formula & symmetry & case & method & result & observed \\
\hline
MoO$_{2}$Br$_{2}$ & Cc & - & rev-vdW-DF2 & volume 22.5 A^3/atom & - \\
tetragonal SrHfO3 & I4/mcm & +4.5% biaxial strain in the (001) plane & PBE & calculated bandgap 3.79 eV & unstrained SrHfO3 (cubic perovskite, Pm-3m): band gap = 6.1 eV \\
K$_{4}$HI$_{3}$ & P4/mmm & - & PBEsol & lowest zone-center optical phonon frequency (negative if imaginary) -118.1 1/cm & - \\
BaPbSn2O6 & P4/mmm & - & PBE & electron effective mass 0.21 m₀ & - \\